DFT results

compound  space group  case  method  remark  result
amorphous SiO2 with 4.1 Si-CH3 per nm²  -  O atom (in CO2; bonded to C) of reacted CO2 (turned into C2H3O2 (with CH3 from the slab, on Si)), coverage 0.69 per nm²  r²SCAN+rVV10  one small patch, and a learned potential made the glass; other products may be lower  oxygen–carbon bond length 1.20 Å; height above the topmost non-hydrogen atom of the adsorbate-free surface 0.6 Å
the reaction HN(CH3)2* → CH3NHCH2* + H* on Ru(10-11)  -  -  harmonic transition-state theory on optB88-vdW//rev-vdW-DF2  the same calculation in rev-vdW-DF2 missed its lab check on barriers  log10 k$_{f}$(200 °C) in s⁻¹ 7.0; log10 k$_{f}$(300 °C) in s⁻¹ 8.0; log10 k$_{f}$(400 °C) in s⁻¹ 8.6; log10(k$_{rev}$/s⁻¹) at 300 °C, per site at unit coverages 4.8; log10 of the reaction probability per gas-surface collision at 300 °C 0.0
beta-trisilicon tetranitride  -  substitutional titanium impurity at the silicon site complexed with antisite silicon on the nitrogen sublattice, charge +3, Cs symmetry, atom: the defect's Si, with 4 N and 1 Si as neighbours  r2SCAN  -  maximum eigenvalue of the atom's 3×3 on-site Hessian block (all other atoms frozen) 51.2 eV/Å²; on-site IFC (intermediate axis, other atoms fixed) 34.5 eV/Å²; self-force constant along the softest principal axis with the rest of the lattice frozen 21.0 eV/Å²
diamond cubic elemental silicon  Fd$\bar{3}$m  chromium interstitial, charge state +1, 5 unpaired electrons, free-carrier scattering neglected, defect concentration 1 × 10²⁰ cm⁻³  HSE06 (partly with r²SCAN force constants) + T-matrix and Boltzmann transport  the same calculation in r2SCAN missed its lab check on dopants that give free carriers; leaves out scattering by the defect's spin or reorientation  average inverse relaxation time for phonon-defect scattering at 1 THz (force-constant change ΔK only) 0.0037 ns⁻¹; average inverse relaxation time for phonon-defect scattering at 1.5 THz (force-constant change ΔK only) 0.019 ns⁻¹; average inverse relaxation time for phonon-defect scattering at 2 THz (force-constant change ΔK only) 0.065 ns⁻¹; average inverse relaxation time for phonon-defect scattering at 3 THz (force-constant change ΔK only) 0.80 ns⁻¹; average inverse relaxation time for phonon-defect scattering at 4 THz (force-constant change ΔK only) 16 ns⁻¹; average inverse relaxation time for phonon-defect scattering at 6 THz (force-constant change ΔK only) 42 ns⁻¹
InGaZnO$_{4}$ in the amorphous state  -  O atom (bonded to 1 In, 2 Ga and 1 Zn; 3.63 Å from the defect) at an O vacancy (charge 0; the missing O was bonded to 1 In, 1 Ga and 2 Zn; nearest metals Ga at 1.8 Å, In at 2.3 Å, Zn at 2.5 Å, Zn at 2.5 Å and Zn at 3.2 Å)  HSE06 on r²SCAN geometries  such values missed their lab check; a learned potential made the glass  ¹⁷O quadrupolar coupling constant C_Q -1.29 MHz
the gas-phase dissociative ionization e⁻ + ZrCl2(OH)2 → ZrCl2(OH) + OH⁺ + 2 e⁻  -  -  B2GP-PLYP-D3(BJ)//ωB97X-D3(BJ)  not checked against measurements  0 K thermochemical limit for the reaction 18.35 eV
wurtzite gallium mononitride  P6$_{3}$mc  fluorine interstitial complexed with a substitutional phosphorus impurity at the nitrogen site, charge 0, spin 1/2, about Cs symmetry, nucleus: Ga with 4 N at 1.96 to 2.01 Å and 1 F at 2.08 Å, 3.75 Å from the atom with the most spin, mean of 2 alike  PBEsol on HSE06 geometries  this charge is never the stable one; the isotropic part lacks core polarization  gallium-69 contact hyperfine constant -8.53 MHz; axial hyperfine coupling constant b of ⁶⁹Ga (with A∥ = a + 2b) 0.48 MHz
porous organosilicate glass (SiCOH) with two methyl groups to three Si (modelled as Si27C18O45H54)  -  one HCl molecule  transition-state theory on r²SCAN on r²SCAN+rVV10 geometries  not checked against measurements; the glass is a bond-switching model; may hold only below about 10^5 Pa; uncertain by an order of magnitude or more; a real film may be far more permeable; in some cells a lower path may be missing, or the top is approximate, as no saddle converged, or the gas only turns or shifts at the saddle  5-cell median of log₁₀ permeability at 25 °C in the dilute limit, with permeability in mol·m/(m²·s·Pa) -12.8
the gas-phase dissociation SiMe2(NHMe)⁻ → SiMe(NHMe) + CH3⁻  -  -  ωB97M-V//ωB97X-D3(BJ)  not checked against measurements  energy of dissociation at 0 K 2.68 eV
the aqueous cleavage of the Si-O bond of Si(C3H7)(OH)2-OSiH3 (a cluster model of a low-k film or a silane's monolayer) by HF2⁻  -  3 further explicit waters, etchant at 1 mol/L, associative path  PBE0-D3(BJ)/SMD//B3LYP-D4  this method missed its lab check; a lower path may exist  overall free-energy barrier ΔG‡ (25 °C, largest climb from the reactants or any earlier minimum) 67.8 kJ mol⁻¹; log10 of the Eyring rate constant per bond (s⁻¹) at 25 °C and 1 M etchant 0.9
amorphous Al$_{2}$O$_{3}$ surface bearing 7.2 OH groups per nm²  -  reaction C6H5FN* + H* → FC6H4NH2 at a full inhibitor layer of FC6H4NH2 (bound by FC6H4NH2 + OH* → C6H5NF* + H2O; 3.6 per nm²), cell footprint 1.11 nm²  r²SCAN+rVV10  this method missed its lab check on layers' densities and losses; one patch of a glass that a learned potential made; the slab has a lower form  E$_{a}$ 0.81 eV; reaction energy before product desorption 0.17 eV; energy of reaction to the separated products 1.33 eV; by-product desorption energy 1.15 eV
Al,Ta-codoped polar orthorhombic HfO$_{2}$ (Pca2₁) with 6.25% Al and 6.25% Ta on the cation sites  -  fully relaxed at zero stress, one Hf$_{28}$Al$_{2}$Ta$_{2}$O$_{64}$ special quasirandom structure, uniform switching path that exchanges the polar and spacer layers  HSE06 on r²SCAN+rVV10 geometries  not checked against measurements; may be too low, as this method's own top may lie elsewhere  switching barrier E$_{b}$ 15.1 meV per formula unit
zinc-blende aluminum monophosphide  F$\bar{4}$3m  nitrogen interstitial  HSE06  a lower state may be missing; this method missed its lab check  (0/-) defect level above the top of the valence band 1.61 eV; (0/-) defect level below the bottom of the conduction band 0.67 eV
Pca2₁ HfO$_{2}$  -  epitaxial constraint: polar phase (111), biaxial strain +1%, orientation chosen by lowest energy for this phase  LDA  not checked against measurements  relative energy with respect to the ferroelectric Pca2_1 film 0.0 meV per formula unit
Si(001)-(2×1) with H on the surrounding sites and one P atom in the nearest non-bonded equivalent top-layer site  -  reaction SiHCl3(g) → SiHCl2* + Cl* (dissociative adsorption) at the two atoms of one dimer (bare Si and bare Si), no H bonded to P, surface unit cell of 2.36 nm²  r²SCAN+rVV10  -  product-state bond length of the newly formed Si–Si bond 2.35 Å; formed Cl-Si bond length in the final state (FS) 2.08 Å
the gas-phase dissociative electron attachment e⁻ + GeH2(OH2) → GeH(OH2)⁻ (as loosely held pieces) + H  -  -  PBE0-D3(BJ)//ωB97X-D3(BJ)  not checked against measurements  0 K thermochemical limit for the reaction 1.70 eV
NiSi  Pnma  Y on Ni's site  r2SCAN  not checked against measurements  E$_{sol}$(Y), μ_Y = E$_{bulk}$(Y), μ_Ni = E$_{bulk}$(Ni) 3.46 eV
Cu(hfac)2 adsorbed on Al-terminated θ-CuAl2(001) precovered with 21.9 Cu per nm²  -  1.83 nm² cell, hfac: hexafluoroacetylacetonate  r²SCAN+rVV10//rev-vdW-DF2  the same calculation in rev-vdW-DF2 missed its lab check on clean surfaces; the surface itself rearranges; the layer rearranges into a lower form than its reference; it may split as it lands; the layer is metastable  adsorption energy (negative values indicate binding) -4.06 eV; change in adsorption energy relative to the clean surface (positive = weaker binding) 2.44 eV
ordinary near-interface As–As bond in Al$_{2}$O$_{3}$/In$_{0.5}$Ga$_{0.5}$As(001) (As-terminated substrate)  -  1.2 Å into the In0.5Ga0.5As from interface 2, the lower As-terminated (001) face of In0.5Ga0.5As against Al2O3, total charge 0, reaction: As-As + H2 → As-H + H-As  r2SCAN  one path at one site in one model; not checked against measurements  energy of the reaction-path starting point relative to the neutral site and H$_{2}$ at infinite separation 0.07 eV; E$_{FS}$ − E(site⁰) − E(H$_{2}$, gas) 0.00 eV
gaseous PtF5  -  name: platinum pentafluoride  ωB97M-V//ωB97X-D3(BJ)  not checked against measurements; far from the other functionals  AIE 13.25 eV
thermal ALD cycle RhCp(CO)2/purge/NH$_{3}$/purge for Rh growth on Rh(211)  -  doses: 10 Pa for 2 s then 100 Pa for 10 s, with 5 s purges  a mean-field microkinetic model on RPBE//rev-vdW-DF2 (worse than guessing on published processes)  this model missed its lab check; every site acts as a step edge in the model; the precursor already loosens a ligand as it lands; the model has no sink for the precursor's carbon, so any that stays limits growth; no sign that the precursor is stable  upper temperature limit of the ALD window (scanned from 50 to 400 °C) 400 °C
chlorine loss from adsorbed TiCl$_{3}$ (TiCl$_{3}$* → TiCl$_{2}$* + Cl*) on the Si/Ti-terminated C54-TiSi$_{2}$(131) slab with bulk axes a < b < c  -  -  optB88-vdW//rev-vdW-DF2  this method puts whole depositions too far uphill  reaction energy with each species adsorbed separately -0.17 eV
the gas-phase dissociative electron attachment e⁻ + 2-C5F8 → CF3CF2CCCF2⁻ + F  -  parent molecule: octafluoro-2-pentyne  ωB97M-V//ωB97X-D3(BJ)  not checked against measurements  0 K thermochemical limit for the reaction 2.52 eV
amorphous InGaZnO_x (In/Ga/Zn molar ratio 5/1/3)  -  O atom (of a hydroxyl; neighbours Ga at 1.92 Å (which has 4 O), Zn at 2.04 Å (4 O), In at 2.47 Å (6 O); H at 1.002 Å; 1.0 Å from the defect) at interstitial H (charge +1; as a hydroxyl; nearest metals Zn at 2.2 Å, Ga at 2.4 Å, In at 2.5 Å, In at 2.8 Å and In at 2.9 Å)  LAK with a full core hole on r²SCAN geometries  such values missed their lab check; a learned potential made the glass  O K-edge onset energy relative to that of the same atom in the defect-free cell 2.02 eV; O K-edge absorption centroid shift relative to the same atom without the defect 0.88 eV
the aqueous equilibrium [Co(NH3)(H2O)5]³⁺ + NH3 ⇌ [Co(NH3)2(H2O)4]³⁺ + H2O  -  -  PBE0-D3(BJ)/SMD//B3LYP-D4 with 12 explicit outer waters  the same calculation in ωB97M-V/SMD missed its lab check; the method's mean absolute error on like measurements is 2.2 log units  log10 of the complex formation constant at 25 °C 8.8
zinc-blende GeSi  F$\bar{4}$3m  substitutional oxygen impurity at the germanium site, ordered structural model, charge-neutral, oxygen displaced from the lattice site on relaxation, like an interstitial with an adjacent vacancy  PBEsol  from a small supercell, whose images affect the defect strongly; sensitive to a small gap between the defect's levels  spring constant for stretching between oxygen and each of the 2 closest silicon atoms adjacent to it or to its initial position 15.0 eV/Å²; O–Si bond-stretching force constant (3rd to 4th closest Si atoms among the neighbours of O and of its original site) 0.3 eV/Å²
4H-SiC  P63mc  F on C's site next to a vacancy of Si, 4H polytype, charge +1, spin 1, on the hexagonal site of Si and the quasi-cubic site of C, about Cs symmetry, nucleus: Si with 4 C at 1.83 to 1.91 Å, 1.83 Å from the atom with the most spin, mean of 2 alike, the higher in isotropic coupling's size of 2 such  HSE06  -  ∫(ρ↑ − ρ↓) dV over the atom's Voronoi cell 0.002 electrons; s-projected spin magnetization within the atom's PAW sphere -0.003 electrons; spin-up minus spin-down p occupation in the atom's PAW sphere -0.006 electrons; d-orbital spin population in the atom's PAW sphere 0.007 electrons
amorphous InGaZnO_x (In/Ga/Zn molar ratio 5/1/6)  -  In atom (neighbours O at 2.11, 2.18, 2.24, 2.25 and 2.29 Å; H at 1.87 Å; nearest metal In at 3.07 Å; 1.87 Å from the defect) at an O vacancy holding two H (charge +2; as one H on metal and a hydroxyl; the missing O was bonded to 3 In; nearest metals In at 2.0 Å, In at 2.3 Å, In at 2.6 Å, In at 2.9 Å and In at 3.3 Å)  r2SCAN  such values missed their lab check, which had only other elements; a learned potential made the glass  ¹¹⁵In nuclear quadrupole coupling constant (C_Q) 182 MHz; asymmetry η$_{Q}$ of the quadrupole coupling tensor 0.40
SiClCH2CHCH2* decomposition to CH2CHCH2* + SiCl* on an Si-terminated MnP-type RhSi(011) slab with axes labelled so that b < a < c  -  -  rev-vdW-DF2  this method missed its lab check  activation barrier relative to the adsorbed reactant 0.72 eV
gaseous RhF2(NH2)  -  name: amidodifluororhodium  CCSD(T)//ωB97X-D3(BJ)  not checked against measurements; a ground state's spin is unsure  ionization energy without geometry relaxation 10.17 eV; AIE 9.82 eV; VEA 2.24 eV; electron affinity E(optimized neutral) − E(optimized anion) 2.71 eV
GeS$_{2}$ in the amorphous state  -  reaction Ge-S + H2O → Ge-OH + H-S of one molecule with one Ge-S bond, at one typical 2.22 Å bond of the attacked GeS4 unit, leaving S shared by 2 Ge with a bond angle of 100°, transition-state values  r²SCAN+rVV10  a learned potential made the glass; a higher saddle may lie on the way  distance of the departing sulfur atom from the attacked germanium atom 2.92 Å; internuclear distance r between the attacked germanium and the oxygen of the attacking molecule 1.91 Å; O–H distance (O from the molecule, H the transferred atom) 1.02 Å; S(leaving)–H(transferred) distance 1.96 Å
4H hexagonal metallic silver  -  DFT-r2SCAN optimised crystal structure  r²SCAN+SOC  -  Fermi velocity averaged over the Fermi surface 14.7 ×10⁵ m/s